Calculated properties

Crystal & Space group & Case & Theory & Mean lattice thermal conductivity at 300 K by the Boltzmann equation in HSE06, with one element's mass changed [W/(m K)] & Lattice thermal conductivity in its best direction at 300 K by the Boltzmann equation in HSE06, with one element's mass changed [W/(m K)] & Lattice thermal conductivity in its worst direction at 300 K by the Boltzmann equation in HSE06, with one element's mass changed [W/(m K)] & Ratio of the best direction's lattice thermal conductivity to the worst's at 300 K by the Boltzmann equation in HSE06, with one element's mass changed & Mean lattice thermal conductivity with one isotope of each element at 300 K by the Boltzmann equation in HSE06, with one element's mass changed [W/(m K)] & Mean width of the phonons, as a share of their frequency, at 300 K by the Boltzmann equation in HSE06, with one element's mass changed [%] \\
\hline
Zn₃InGaO₆ & R3m & temperature: 300, mass of: In, mass: 300.0 & Boltzmann equation in the hybrid HSE06, with In's mass set to 300 & 19.09 & 24.06 & 9.16 & 2.63 & 19.77 & 1.28 \\
CdZn₄O₅ & P3m1 & temperature: 300, mass of: Cd, mass: 24.3 & Boltzmann equation in the hybrid HSE06, with Cd's mass set to 24.3 & 21.84 & 25.08 & 15.36 & 1.63 & 23.20 & 1.23 \\